{"compound": "Ga2Al3YN6", "space_group": "P3m1, No. 156", "system": "biaxially strained by -1.2% in the (0001) plane", "method": "DFT (PBEsol)", "lowest optical phonon frequency at Γ (imaginary shown as negative) [1/cm]": 78.28}
{"compound": "tetragonal BiOBr", "space_group": "P4/nmm", "system": "-0.75% uniaxial strain along [100]", "method": "MACE-MPA-0+D3(BJ) (machine-learned potential)", "lowest optical phonon frequency at Γ (imaginary shown as negative) [1/cm]": 58.63}
{"compound": "SnLa2", "space_group": "P63/mmc, No. 194", "system": "in the unit cell of La2Pb", "method": "PET-OMat-S (machine-learned potential)", "lowest optical phonon frequency at Γ (imaginary shown as negative) [1/cm]": 58.04}
{"compound": "Sn2Ge3Si3", "space_group": "P3m1, No. 156", "system": "at p = 4 GPa", "method": "DFT (PBEsol)", "lowest optical phonon frequency at Γ (imaginary shown as negative) [1/cm]": 31.48}
{"compound": "TiMoCo4", "space_group": "R-3m", "method": "MACE-MPA-0 (machine-learned potential)", "lowest optical phonon frequency at Γ (imaginary shown as negative) [1/cm]": 63.11}
{"compound": "HgNdMgNa", "space_group": "F-43m, No. 216", "method": "DFT (PBEsol)", "remark": "not the ground state", "lowest optical phonon frequency at Γ (imaginary shown as negative) [1/cm]": 68.67}
{"compound": "Cd2SeTe", "space_group": "P3m1, No. 156", "system": "biaxially strained by -1.5% in the (11-20) plane", "method": "DFT-LDA", "lowest optical phonon frequency at Γ (imaginary shown as negative) [1/cm]": 26.98}
{"compound": "In5P3As2", "space_group": "R3m, No. 160", "method": "PET-OMat-S (machine-learned potential)", "lowest optical phonon frequency at Γ (imaginary shown as negative) [1/cm]": 33.82}